Computed values

Hf3ZrS8 (Pmm2) by DFT-PBE => formation enthalpy -1.31 eV per atom
CuNa$_{2}$F$_{4}$ (P2$_{1}$/c) by DFT-PBE => largest local spin magnetic moment μ$_{spin}$ 0.709 Bohr magnetons
Au$_{2}$MnBa (P4/mmm) by SevenNet-0 (machine-learned potential) => frequency of the lowest Γ-point optical mode (negative values denote imaginary frequencies) 36.72 cm-1
FeLiC$_{2}$O$_{6}$ (R32), -0.75% uniaxial strain along [0001] by DFT-PBE => largest local spin magnetic moment μ$_{spin}$ 4.024 Bohr magnetons, energy relative to the unstrained structure 0.315 meV per atom, uniaxial stress (+ tensile, − compressive) -0.873 GPa